DFT results

ωB97M-V/SMD//B3LYP-D4 gives the scission by aqueous HF₂⁻ of the Nb–N bond in a NbO(OH)₂-NHNbO(OH)₂ cluster modeling the oxidized surface of niobium nitride (3 extra explicit H2O, [etchant] = 1 M, incoming ligand coordinates to the metal first) (remark: this method missed its lab check; the vibrations don't confirm a saddle; includes the metal's uptake of water; the metal may hold too few waters; forms with a further bridge, which can be much lower, were left out) an E_elec(TS3, Nb–N cleavage) − ΣE_elec(isolated reactants) of -188.1 kJ mol⁻¹.